According to ωB97M-V/SMD//B3LYP-D4, the aqueous oxidation of the Ge-Si bond of GeH3-SiH3 (a cluster model of SiGe) by H2O2 with HCl (3 further explicit waters, etchant at 1 mol/L, its parts already together, one-step oxidation) (remark: this method missed its lab check; ωB97M-V's barriers for Ge and SiGe are far above those from measured etch rates) has an in vacuo electronic energy contribution to the free energy of activation at 25 °C of 146.3 kJ/mol, a contribution of implicit solvation to the free energy of activation at 25 °C of -57.4 kJ/mol, a zero-point energy contribution to the Gibbs free energy of activation at 25 °C of -0.9 kJ/mol, a finite-temperature enthalpy correction to the Gibbs free energy barrier (without ZPVE) at 25 °C of -0.4 kJ/mol and an entropy correction (-TΔS) to the Gibbs activation energy at 25 °C of 49.2 kJ/mol.
At the r²SCAN level, a Zn atom (bonded to 4 O; 3.95 Å from the defect) at an O vacancy holding one H (charge +1; as H on metal; the missing O was bonded to 3 In; nearest metals In at 2.1 Å, In at 2.2 Å, In at 2.6 Å, Ga at 2.7 Å and Ga at 3.2 Å) in a-In–Ga–Zn–O with cation ratio In:Ga:Zn = 2:1:3 (remark: not checked against measurements; a learned potential made the glass; without the cell's charged background, about 0.2 eV higher per unit of positive charge; with the core hole its sign may differ) shows a Zn 1s binding energy shift in the initial-state approximation, relative to the Zn mean in the pristine film of 0.03 eV and a ΔEB(Zn 1s, initial state) with respect to the same site in the defect-free cell of 0.03 eV.